Simulation summary

DFT (PBEsol) run on intermetallic Cu3Al4 (C2/m) finished: average distance from the Cu site to its first coordination shell = 2.506 angstrom
DFT (PBEsol) run on LaYCo4Cu4As4 (Pm) finished: average distance from the Cu site to its first coordination shell = 2.654 angstrom
rev-vdW-DF2 run on Cu3PbO4 (Cm) finished: average distance from the Cu site to its first coordination shell = 1.983 angstrom
DFT (PBE) run on Cu2SnGeO6 (R3) (remark: doubtful: the result may have an error that comes from the set-up or the analysis) finished: average distance from the Cu site to its first coordination shell = 2.091 angstrom
DFT (PBE) run on intermetallic Ag2CuSn (Pm) finished: average distance from the Cu site to its first coordination shell = 2.879 angstrom